First-principles data

When HfAgCu₄ (No. 216) is calculated with MACE-MPA-0 (machine-learned potential), the formation energy is -0.14 eV per atom.
We ran PBEsol on YSH (P63/mmc) and found that its formation energy is -1.65 eV per atom.
We ran r²SCAN on Hf₄InPtN₂ (No. 187) and found that its formation energy is -1.24 eV per atom.
We ran MACE-MPA-0 (machine-learned potential) on Pd4Ni (Immm) and found that its formation energy is 0.03 eV per atom.